α-quartz GeO2 (space group P3121), interstitial H next to interstitial H, charge 0, C2 symmetry, local vibrational mode: the highest of 5, mainly a stretch of H-H / DFT (r2SCAN) / v = 0 → 1 transition wavenumber in this mode's one-dimensional anharmonic potential: 4224 cm⁻¹ / first-overtone band position including anharmonicity: 8231 cm⁻¹ / anharmonic fundamental frequency with both H atoms replaced by D: 3033 cm⁻¹ / hydrogen-to-deuterium ratio of anharmonic vibrational wavenumbers: 1.393 / relative anharmonic correction to the harmonic frequency: -4.8 %
initially clean W(110) with 7.1 F atoms added per nm², recoil ejection of WF from the surface, recoil of 11.99 eV along the outward normal given to the entire WF group with the ligands it shares with neighbours, 10 W–W, 1 W–F and 1 F–W surface bonds, W 1.55 Å beneath the top atom, cell area 0.85 nm², 0 K, one trajectory / r²SCAN molecular dynamics / out-of-plane translational kinetic energy of the WF group at time 16.02 fs: 10.56 eV / out-of-plane translational kinetic energy of the WF group at time 33.33 fs: 8.23 eV / out-of-plane translational kinetic energy of the WF group at time 51.21 fs: 6.44 eV / out-of-plane translational kinetic energy of the WF group at time 74.23 fs: 4.56 eV / out-of-plane translational kinetic energy of the WF group at time 100.27 fs: 2.95 eV / out-of-plane translational kinetic energy of the WF group at time 134.67 fs: 1.67 eV
the reaction Hf(MeCp)(NH)* → Hf(MeCp)* + NH* on Hf/N-terminated HfN(100) / harmonic transition-state theory on rev-vdW-DF2 (remark: this method missed its lab check on barriers) / log10 of the forward rate constant in s⁻¹ at 200 °C: -12.4 / log10 of the forward rate constant in s⁻¹ at 300 °C: -8.0 / log10 of the forward rate constant in s⁻¹ at 400 °C: -4.9 / log10 of the reverse rate constant in s⁻¹ at 300 °C, per site at unit coverages: 9.7
aqueous [Sn(C2H3O2)(OH)4(H2O)]⁻, octahedral, singlet, ligand bound by 1 carboxyl O; ligand, in any protonation state: acetate / ωB97M-V/SMD//B3LYP-D4 with no outer waters / Sn charge in Knizia's intrinsic atomic orbital scheme: 1.93 e / ligand IAO charge, acetate: -0.60 e / IAO charge per coordinated OH group (avg.): -0.60 e / intrinsic atomic orbital (IAO) charge of the aqua ligand: 0.07 e / most positive H atomic charge (IAO): 0.424 e
SiH₂Cl₂ adsorbed on OH-terminated amorphous Ta₂O₅ (4.7 OH nm⁻²), associative (non-dissociative) adsorption at 0.79 nm⁻² / r²SCAN+rVV10 (remark: one small patch, and a learned potential made the glass; the surface is metastable, as it has a lower form; at best metastable, as a reacted form is lower in r2SCAN+rVV10) / Bader net charge on the adsorbed molecule or its fragments: 0.05 e / vacuum level shift upon adsorption: 1.00 eV
In₂O₃ in the amorphous state, In atom (bonded to 5 O and 1 H; to 6 O without the defect; 1.95 Å from the defect) at an O vacancy holding one H (charge +1; as H on metal; the missing O was bonded to 3 In; nearest metals In at 2.1 Å, In at 2.2 Å, In at 2.3 Å, In at 3.1 Å and In at 3.2 Å) / DFT (r2SCAN) (remark: such values missed their lab check, which had only other elements; a learned potential made the glass; the sign means little, as η is near 1) / ¹¹⁵In C_Q: -89 MHz / asymmetry ηQ of the quadrupole coupling tensor: 0.97
threefold-coordinated Si atom with one dangling bond and three Si neighbours, near the interface between SiO₂ and Si(001) (model no. 3), 0.8 Å into the Si from interface 2, total charge 0, reaction: Si• + NH3 → Si-NH2 + H / RPBE (remark: one path at one site in one model; the bonds that change differ from those named; the released atom ends up bonded, not free; the products have a lower arrangement; not checked against measurements) / reverse reaction barrier: 0.59 eV
amorphous Ga-Zn oxide (Ga:Zn = 1:1), Zn atom (bonded to 4 O; 3.58 Å from the defect) at interstitial H (charge -1; as H on metal; nearest metals Zn at 1.6 Å, Zn at 1.8 Å, Ga at 2.8 Å, Zn at 2.9 Å and Zn at 2.9 Å) / DFT (r2SCAN) (remark: such values missed their lab check; a learned potential made the glass; usually not the lowest form at this charge) / electric quadrupole interaction constant C_Q(⁶⁷Zn): -27.0 MHz / asymmetry ηQ of the quadrupole coupling tensor: 0.37
reaction SiH4* → SiH3* + H* on Si-terminated MnP-type RhSi(011) (axes b < a < c) precovered with 4.4 PF3 per nm², in-plane cell area 1.58 nm² / harmonic transition-state theory on r²SCAN+rVV10//rev-vdW-DF2 (remark: the same calculation in rev-vdW-DF2 missed its lab check on clean surfaces' barriers; an adsorbed state may be short-lived; it may split as it lands; no saddle was found on the path) / log10 of the forward rate constant in s⁻¹ at 200 °C: 12.6 / log10 of the forward rate constant in s⁻¹ at 300 °C: 12.4 / log10 of the forward rate constant in s⁻¹ at 400 °C: 12.3
monoclinic ZrO₂, substitutional scandium impurity at the zirconium site adjacent to a substitutional titanium impurity at the zirconium site, charge 0, spin 1/2, about C1 symmetry, nucleus: O with 3 Zr at 2.06 to 2.23 Å, 2.59 Å from the atom with the most spin / hybrid DFT (HSE06) (remark: a lower, rearranged state exists) / ¹⁷O Fermi contact term: -18.0 MHz / electron–nuclear dipolar coupling constant T for ¹⁷O (A∥ = A_iso + 2T): -15.5 MHz / nuclear quadrupole coupling constant of ¹⁷O: -1.94 MHz / asymmetry of the EFG tensor: 0.71 / spin density integrated over the atom's Voronoi cell: 0.090 electrons / spin-up minus spin-down s occupation in the atom's PAW sphere: 0.003 electrons
wurtzite AlN, substitutional molybdenum impurity at the aluminum site, charge -1, spin 2, about C1 symmetry, nucleus: N with 3 Al at 1.82 to 1.84 Å and 1 Mo at 2.18 Å, 2.18 Å from the atom with the most spin / hybrid DFT (HSE06) / ¹⁴N Fermi contact hyperfine constant: 1.33 MHz / dipolar hyperfine coupling T of ¹⁴N (A∥ = A_iso + 2T): -0.41 MHz / spin density integrated over the atom's Voronoi cell: 0.143 electrons / spin-up minus spin-down s occupation in the atom's PAW sphere: 0.002 electrons / local p-channel spin population (PAW-sphere projection): 0.045 electrons
α-cristobalite SiO2(101) with 4.9 single silanols per nm², etch step (*O)3SiF + HF(g) + H2O(g) → (*O)2SiF2 + *OH + H2O(g) (HF breaking the Si-O back bond, with H2O as the proton's relay; biaxially strained by +2%), 1.70 nm² cell / RPBE//r²SCAN+rVV10 (remark: not checked against measurements) / total adsorption energy of the two co-adsorbed reactants (negative for exothermic adsorption): -0.76 eV / reaction energy ΔEr (free reactants → free products): 0.49 eV / rxn energy (sep. reactants → sep. products, best site found): -0.05 eV / reaction energy from separated reactants to adsorbed products: 0.13 eV